r2SCAN shifted to the HSE06 gap run on tetragonal Th4CmO10 (space group I4/mmm) finished: calculated absorption onset relative to the band gap = 0.47 eV, threshold energy for direct absorption of 10 per micrometer = 2.70 eV, 589 nm absorption coefficient due to k-conserving transitions = 3.1 per μm, ideal solar conversion efficiency of a 0.5 micron thick PV cell without phonon-assisted absorption = 20.1 %
r2SCAN+rVV10 shifted to the HSE06 gap run on SnP2Se3S3 (space group R3) finished: calculated absorption onset relative to the band gap = 0.17 eV, threshold energy for direct absorption of 10 per micrometer = 2.19 eV, 589 nm absorption coefficient due to k-conserving transitions = 8.3 per μm, ideal solar conversion efficiency of a 0.5 micron thick PV cell without phonon-assisted absorption = 25.3 %
r2SCAN+rVV10 shifted to the HSE06 gap run on La5C2I9 (space group P-1) finished: calculated absorption onset relative to the band gap = 0.09 eV, threshold energy for direct absorption of 10 per micrometer = 2.40 eV, 589 nm absorption coefficient due to k-conserving transitions = 1.2 per μm, ideal solar conversion efficiency of a 0.5 micron thick PV cell without phonon-assisted absorption = 19.9 %
r2SCAN+rVV10 shifted to the HSE06 gap run on monoclinic BaCa4Te5 (space group C2/m) finished: calculated absorption onset relative to the band gap = 0.84 eV, threshold energy for direct absorption of 10 per micrometer = 3.27 eV, 589 nm absorption coefficient due to k-conserving transitions = 0.00 per μm, ideal solar conversion efficiency of a 0.5 micron thick PV cell without phonon-assisted absorption = 3.1 %